DFT results

- ordered Mg2Si0.5Ge0.5 (No. 123), 1/1 SL: PET-MAD-S 1.6 (machine-learned potential) formation energy from the elements -0.28 eV atom⁻¹